We ran HSE06 on the Y$_{\mathrm{Al}}$–Va$_{\mathrm{N}}$ complex in AlN (charge 0, spin 1/2, about Cs symmetry, nucleus: N with 4 Al at 1.87 to 1.89 Å, 4.18 Å from the atom with the most spin, mean of 2 alike) and found that its isotropic hyperfine parameter A$_{iso}$ of ¹⁴N is 8.29 MHz, its ¹⁴N anisotropic hyperfine constant b (A∥ = a + 2b) is 1.09 MHz, its ¹⁴N quadrupole coupling constant e²qQ/h is -0.08 MHz, its net spin within the atom's Voronoi cell is 0.021 electrons, its s-orbital spin population in the atom's PAW sphere is 0.003 electrons and its site-projected net spin of p character (PAW sphere) is 0.013 electrons.

When the O$_{\mathrm{N}}$–O$_{\mathrm{N}}$ complex in h-BN (at the measured lattice, charge +1, spin 1/2, about Cs symmetry, nucleus: N with 3 B at 1.43 to 1.48 Å, 2.9 Å from the atom with the most spin) is calculated with PBEsol on HSE06 geometries, the isotropic hyperfine parameter A$_{iso}$ of ¹⁴N is 1.86 MHz, the ¹⁴N anisotropic hyperfine constant b (A∥ = a + 2b) is 0.22 MHz, the ¹⁴N quadrupole coupling constant e²qQ/h is -0.26 MHz and the net spin within the atom's Voronoi cell is 0.004 electrons.